First-principles data

Crystal, Symmetry, Method, Remark, Formation energy [eV/atom]
HfZrSbAs, P-3m1, MS2, doubtful: it includes the strain energy of another functional's geometry, -0.96
ZrTaAu8, P4/m, MACE-MPA-0 (machine-learned potential), -, -0.20
Sn4SSeTe2, P4/mmm, vdW-DF-C09, doubtful: it includes the strain energy of another functional's geometry, -0.40
SrAg2S2, I41/amd, HSE06 hybrid DFT, -, -1.01
TiAg2Al4, R-3m, rSCAN, doubtful: it includes the strain energy of another functional's geometry, -0.14
Cs3Rb2AuSbAs, R3m, r2SCAN meta-GGA, -, -0.58
MnNi4Ge6, I-42m, vdW-DF-cx, doubtful: it includes the strain energy of another functional's geometry, -0.12
MgScZn, P4/nmm, DFT (PBEsol), -, -0.17